r2SCAN gives K7CaYFe (R-3m) an enthalpy of formation of 0.08 eV atom⁻¹.
r²SCANh predicts that PbSnSe2 (Pmn2_1, no. 31) has an enthalpy of formation of -0.55 eV atom⁻¹.